When the (010) surface of monoclinic HfTi2N3 (#15) (13.8 Å film) is calculated with DFT-PBE, the work function Φ is 2.98 eV.
When the (11-20) surface of Ni2SbAs (P-6m2) (7.5 Å film) is calculated with DFT (LDA), the work function Φ is 4.90 eV.
When an ultrathin sheet of TaMoSe4 is calculated with optB88-vdW, the work function Φ is 5.70 eV.
When an ultrathin sheet of trigonal TiSSe (#156) (2 layers) is calculated with DFT (LDA), the work function Φ is 5.82 eV.
When the (100) surface of orthorhombic nickel monogermanide (8.1 Å film) is calculated with DFT-PBE, the work function Φ is 4.60 eV.
As measured, TiN (Fm-3m) has a work function of 3.74 eV (approximate value). We ran DFT-PBEsol on the (001) surface of titanium(III) nitride (4.2 Å film) and found that its work function Φ is 2.63 eV.
When the (110) surface of cubic VCoSi (#216) (7.6 Å film) is calculated with DFT-PBEsol, the work function Φ is 4.49 eV.
We ran DFT-PBEsol on the (10-10) surface of trigonal MgNi2O3 (#164) (7.7 Å film) (remark: doubtful) and found that its work function Φ is 4.91 eV.
When the (001) surface of orthorhombic TaNb2CN2 (#71) (14.2 Å film) is calculated with rev-vdW-DF2, the work function Φ is 3.77 eV.
As measured, C (graphene) has a work function of 4.5 eV (monolayer, pristine, undoped). When a sheet of C (R-3m) (1 layer) is calculated with DFT (r2SCAN) (remark: doubtful), the work function Φ is 4.28 eV.
We ran DFT (r2SCAN) on the (10-11) surface of rhombohedral GeSb2Se4 (#166) (3.5 Å film) and found that its work function Φ is 4.91 eV.
When the (0001) surface of TaGeSi (P3212) (8.9 Å film) is calculated with DFT-PBE, the work function Φ is 4.25 eV.